## Ba3CdInSb4 [#8]
RPBE results
remark: doubtful: the cell and its end members may not have kept one structure
E_mix (ref. Ba3Cd2Sb4 and Ba3In2Sb4, both C2/m): 6.257 meV atom⁻¹